{"formula": "hexagonal MoSeTe", "sg": "P6_3mc", "xc": "PET-OMAD-S+D3(BJ) (machine-learned potential)", "VRH shear modulus G [GPa]": 47.17, "Young's modulus E in the Hill approximation [GPa]": 119.3, "c11 [GPa]": 181.8, "c12 [GPa]": 45.54, "c13 [GPa]": 41.19, "c33 [GPa]": 145.7}
{"formula": "orthorhombic Zn2SiO4", "sg": "Pbam", "xc": "MACE-MPA-0 (machine-learned potential)", "VRH shear modulus G [GPa]": 60.28, "Young's modulus E in the Hill approximation [GPa]": 162.1, "VRH Poisson's ratio": 0.345, "polycrystalline P-wave velocity [km/s]": 6.771, "isotropic aggregate VS [km/s]": 3.297, "Debye characteristic temperature from elastic data [K]": 520.1, "experiment": "Zn2SiO4 (willemite, R-3): Debye temperature 815 K (298 K, calorimetric, effective value from room-temperature heat capacity)"}
{"formula": "monoclinic SiCO4", "sg": "Cc", "xc": "MACE-MPA-0 (machine-learned potential)", "VRH shear modulus G [GPa]": 48.89, "Young's modulus E in the Hill approximation [GPa]": 116.0}
{"formula": "trigonal ZnI2O6", "sg": "P3", "xc": "SevenNet-l3i5+D3(BJ) (machine-learned potential)", "VRH shear modulus G [GPa]": 20.28, "Young's modulus E in the Hill approximation [GPa]": 51.93, "c11 [GPa]": 87.42, "c12 [GPa]": 45.65, "c13 [GPa]": 23.64, "c33 [GPa]": 38.32}
{"formula": "trigonal ordered Hf0.75Zr0.25Mn2", "sg": "P3m1", "xc": "PET-OMat-S (machine-learned potential)", "VRH shear modulus G [GPa]": 39.91, "Young's modulus E in the Hill approximation [GPa]": 110.1, "max. Γ phonon freq. (computed cell) [cm⁻¹]": 295.8, "enthalpy of mixing ΔH_mix from the P63/mmc end members ZrMn2 and HfMn2 [meV atom⁻¹]": 0.655, "VRH Poisson's ratio": 0.379, "polycrystalline P-wave velocity [km/s]": 4.428}
{"formula": "In2AlGaSb4", "sg": "Pm", "xc": "LDA", "remark": "doubtful", "VRH shear modulus G [GPa]": 25.05, "Young's modulus E in the Hill approximation [GPa]": 64.16, "VRH Poisson's ratio": 0.281, "Vickers hardness HV from an empirical formula [GPa]": 3.782, "polycrystalline P-wave velocity [km/s]": 3.871, "isotropic aggregate VS [km/s]": 2.137}
{"formula": "SrCaPCl", "sg": "P4/mmm", "xc": "MACE-MPA-0+D3(BJ) (machine-learned potential)", "VRH shear modulus G [GPa]": 30.27, "Young's modulus E in the Hill approximation [GPa]": 74.74, "c11 [GPa]": 76.51, "c12 [GPa]": 30.59, "c13 [GPa]": 16.24, "c33 [GPa]": 154.6}
{"formula": "HgZn3Te3Se", "sg": "Cm", "xc": "Stillinger-Weber (force field)", "VRH shear modulus G [GPa]": 21.40, "Young's modulus E in the Hill approximation [GPa]": 56.96, "max. Γ phonon freq. (computed cell) [cm⁻¹]": 297.5, "enthalpy of mixing ΔH_mix from the Cm end members HgZn3Se4 and HgZn3Te4 [meV atom⁻¹]": 12.07, "VRH Poisson's ratio": 0.331, "polycrystalline P-wave velocity [km/s]": 3.656}
{"formula": "LaPd2Pt3", "sg": "Cmmm", "xc": "PET-OMat-S (machine-learned potential)", "VRH shear modulus G [GPa]": 56.65, "Young's modulus E in the Hill approximation [GPa]": 151.0, "max. Γ phonon freq. (computed cell) [cm⁻¹]": 244.2, "enthalpy of mixing ΔH_mix from the P6/mmm end members LaPd5 and LaPt5 [meV atom⁻¹]": 15.49, "VRH Poisson's ratio": 0.332, "polycrystalline P-wave velocity [km/s]": 4.056}
{"formula": "Al2WMo3", "sg": "P2/m", "xc": "EAM (force field)", "VRH shear modulus G [GPa]": 65.50, "Young's modulus E in the Hill approximation [GPa]": 173.2, "max. Γ phonon freq. (computed cell) [cm⁻¹]": 296.2, "VRH Poisson's ratio": 0.322, "polycrystalline P-wave velocity [km/s]": 5.307, "isotropic aggregate VS [km/s]": 2.719}
{"formula": "Bi7SbTe12", "sg": "R3m", "xc": "PET-OMat-S+D3(BJ) (machine-learned potential)", "VRH shear modulus G [GPa]": 17.79, "Young's modulus E in the Hill approximation [GPa]": 46.37, "max. Γ phonon freq. (computed cell) [cm⁻¹]": 148.5, "enthalpy of mixing ΔH_mix from the R-3m end members Bi2Te3 and Sb2Te3 [meV atom⁻¹]": 0.065, "VRH Poisson's ratio": 0.303}
{"formula": "rhombohedral GaInSc2O6", "sg": "R3", "xc": "SevenNet-l3i5 (machine-learned potential)", "VRH shear modulus G [GPa]": 69.23, "Young's modulus E in the Hill approximation [GPa]": 182.6, "max. Γ phonon freq. (computed cell) [cm⁻¹]": 616.1, "enthalpy of mixing ΔH_mix from the R32 end members ScInO3 and ScGaO3 [meV atom⁻¹]": -0.054, "VRH Poisson's ratio": 0.319, "polycrystalline P-wave velocity [km/s]": 7.058}
{"formula": "rhombohedral NiClI", "sg": "R3m", "xc": "LDA", "VRH shear modulus G [GPa]": 16.20, "Young's modulus E in the Hill approximation [GPa]": 41.34, "c11 [GPa]": 86.07, "c12 [GPa]": 24.44, "c13 [GPa]": 13.02, "c33 [GPa]": 34.60}
{"formula": "trigonal AlTi4CN2", "sg": "P3m1", "xc": "PET-OMat-S (machine-learned potential)", "VRH shear modulus G [GPa]": 129.8, "Young's modulus E in the Hill approximation [GPa]": 314.8, "c11 [GPa]": 352.2, "c12 [GPa]": 93.59, "c13 [GPa]": 103.2, "c33 [GPa]": 338.9}
{"formula": "monoclinic Cu4AgNi", "sg": "Cm", "xc": "EAM (force field)", "remark": "doubtful: it relaxed to a cell whose proportions differ from the given one's by over 8%", "VRH shear modulus G [GPa]": 20.10, "Young's modulus E in the Hill approximation [GPa]": 56.06, "VRH Poisson's ratio": 0.395, "polycrystalline P-wave velocity [km/s]": 3.579, "isotropic aggregate VS [km/s]": 1.493, "Debye characteristic temperature from elastic data [K]": 214.3}
{"formula": "Ta3MoW2N6", "sg": "P3", "xc": "PET-OMat-S (machine-learned potential)", "VRH shear modulus G [GPa]": 135.2, "Young's modulus E in the Hill approximation [GPa]": 357.8, "max. Γ phonon freq. (computed cell) [cm⁻¹]": 665.2, "enthalpy of mixing ΔH_mix from the P-6 end members TaMoN2 and TaWN2 [meV atom⁻¹]": -0.237}
{"formula": "monoclinic ZnHg3Se2S2", "sg": "Pm", "xc": "PET-MAD-S 1.6 (machine-learned potential)", "VRH shear modulus G [GPa]": 16.07, "Young's modulus E in the Hill approximation [GPa]": 43.82, "max. Γ phonon freq. (computed cell) [cm⁻¹]": 276.2, "VRH Poisson's ratio": 0.363, "polycrystalline P-wave velocity [km/s]": 3.248, "isotropic aggregate VS [km/s]": 1.507}
{"formula": "triclinic HgZn3Cd8S2Se10", "sg": "P1", "xc": "Stillinger-Weber (force field)", "VRH shear modulus G [GPa]": 31.38, "Young's modulus E in the Hill approximation [GPa]": 79.73, "max. Γ phonon freq. (computed cell) [cm⁻¹]": 362.7, "enthalpy of mixing ΔH_mix from the Cm end members Cd4Hg2SSe5 and Cd4Zn2SSe5 [meV atom⁻¹]": 0.698, "VRH Poisson's ratio": 0.270, "polycrystalline P-wave velocity [km/s]": 4.170}
{"formula": "orthorhombic Sr2RbKCl6", "sg": "Cmmm", "xc": "PBE", "VRH shear modulus G [GPa]": 9.08, "Young's modulus E in the Hill approximation [GPa]": 23.72, "max. Γ phonon freq. (computed cell) [cm⁻¹]": 224.4, "VRH Poisson's ratio": 0.306, "polycrystalline P-wave velocity [km/s]": 3.634, "isotropic aggregate VS [km/s]": 1.921}
{"formula": "monoclinic In6TeSe2S3", "sg": "Cm", "xc": "PET-MAD-S 1.6+D3(BJ) (machine-learned potential)", "VRH shear modulus G [GPa]": 15.24, "Young's modulus E in the Hill approximation [GPa]": 38.96, "max. Γ phonon freq. (computed cell) [cm⁻¹]": 283.4, "enthalpy of mixing ΔH_mix from the R3m end members In2SeS and In2TeS [meV atom⁻¹]": -0.567, "VRH Poisson's ratio": 0.279}
{"formula": "tetragonal Ni6PtPdCo6Fe2", "sg": "I4mm", "xc": "MACE-MPA-0 (machine-learned potential)", "VRH shear modulus G [GPa]": 95.13, "Young's modulus E in the Hill approximation [GPa]": 245.5, "max. Γ phonon freq. (computed cell) [cm⁻¹]": 247.2, "enthalpy of mixing ΔH_mix from the P4mm end members FeCo3PtNi3 and FeCo3PdNi3 [meV atom⁻¹]": -1.340}
{"formula": "monoclinic GaLiSeS", "sg": "Cm", "xc": "PBEsol", "VRH shear modulus G [GPa]": 16.13, "Young's modulus E in the Hill approximation [GPa]": 42.63, "max. Γ phonon freq. (computed cell) [cm⁻¹]": 498.0, "enthalpy of mixing ΔH_mix from the R3m end members LiGaS2 and LiGaSe2 [meV atom⁻¹]": 3.717, "VRH Poisson's ratio": 0.322, "polycrystalline P-wave velocity [km/s]": 4.112}
{"formula": "Ta6SnPb", "sg": "Pm-3", "xc": "PET-OMat-S (machine-learned potential)", "remark": "doubtful: the cell is unstable against strain in DFT", "VRH shear modulus G [GPa]": 38.80, "Young's modulus E in the Hill approximation [GPa]": 108.1}
{"formula": "rhombohedral Mg6P3BrCl2", "sg": "R32", "xc": "PET-OMAD-S+D3(BJ) (machine-learned potential)", "VRH shear modulus G [GPa]": 17.84, "Young's modulus E in the Hill approximation [GPa]": 48.31, "max. Γ phonon freq. (computed cell) [cm⁻¹]": 327.8, "enthalpy of mixing ΔH_mix from the P-6m2 end members Mg2PCl and Mg2PBr [meV atom⁻¹]": -0.286, "VRH Poisson's ratio": 0.354}
{"formula": "tetragonal WMoCa2O8", "sg": "I-4", "xc": "LDA", "VRH shear modulus G [GPa]": 32.73, "Young's modulus E in the Hill approximation [GPa]": 88.06, "max. Γ phonon freq. (computed cell) [cm⁻¹]": 915.1, "enthalpy of mixing ΔH_mix from the I41/a end members CaWO4 and CaMoO4 [meV atom⁻¹]": 0.161, "VRH Poisson's ratio": 0.345, "polycrystalline P-wave velocity [km/s]": 4.997}
{"formula": "monoclinic AlGaIn2Sb2As2", "sg": "Cm", "xc": "PET-OMAD-S (machine-learned potential)", "VRH shear modulus G [GPa]": 25.05, "Young's modulus E in the Hill approximation [GPa]": 64.55, "max. Γ phonon freq. (computed cell) [cm⁻¹]": 322.1, "enthalpy of mixing ΔH_mix from the Cm end members In2GaAlSb4 and In2GaAlAs4 [meV atom⁻¹]": 14.97}
{"formula": "rhombohedral Sn2RbKO3", "sg": "R-3m", "xc": "MACE-MPA-0 (machine-learned potential)", "VRH shear modulus G [GPa]": 16.06, "Young's modulus E in the Hill approximation [GPa]": 38.38, "c11 [GPa]": 66.51, "c12 [GPa]": 17.68, "c13 [GPa]": 3.89, "c33 [GPa]": 27.52}
{"formula": "orthorhombic ordered CdS0.75Te0.25", "sg": "Pmm2", "xc": "PBEsol", "VRH shear modulus G [GPa]": 16.68, "Young's modulus E in the Hill approximation [GPa]": 45.51, "max. Γ phonon freq. (computed cell) [cm⁻¹]": 281.9, "VRH Poisson's ratio": 0.364, "polycrystalline P-wave velocity [km/s]": 3.861, "isotropic aggregate VS [km/s]": 1.783}
{"formula": "monoclinic ordered HfS0.5Se1.5", "sg": "C2/m", "xc": "PET-OMat-S+D3(BJ) (machine-learned potential)", "VRH shear modulus G [GPa]": 28.05, "Young's modulus E in the Hill approximation [GPa]": 67.75}
{"formula": "trigonal ordered Al0.5Ga0.5Sb", "sg": "P3m1", "xc": "PET-OMAD-S (machine-learned potential)", "VRH shear modulus G [GPa]": 26.36, "Young's modulus E in the Hill approximation [GPa]": 67.00, "c11 [GPa]": 85.22, "c12 [GPa]": 33.42, "c13 [GPa]": 25.03, "c33 [GPa]": 101.2}
{"formula": "trigonal In2CS", "sg": "P3m1", "xc": "PBEsol", "remark": "doubtful", "VRH shear modulus G [GPa]": 31.20, "Young's modulus E in the Hill approximation [GPa]": 82.02, "c11 [GPa]": 135.1, "c12 [GPa]": 61.98, "c13 [GPa]": 33.26, "c33 [GPa]": 137.1}
{"formula": "rock salt ZrC", "xc": "PET-OMAD-S (machine-learned potential)", "VRH shear modulus G [GPa]": 141.1, "Young's modulus E in the Hill approximation [GPa]": 351.3, "c11 [GPa]": 493.0, "c12 [GPa]": 97.92, "c44 [GPa]": 112.3, "experiment": "shear modulus 173 GPa (face-centred cubic), Young's modulus 407 GPa (cubic, 293 K, polycrystal average from single-crystal data), C11 472 GPa (cubic, single crystal, 298 K), C12 98.7 GPa (cubic, single crystal, 298 K), C44 159.3 GPa (single crystal, 298 K, carbon-deficient, ZrC0.89 to ZrC0.94)"}